HfS<sub>2</sub> [Fd-3m] by r²SCAN -> hydrostatic bulk modulus 47.9 GPa [experiment: HfS2 (P-3m1): bulk modulus 31.9 GPa]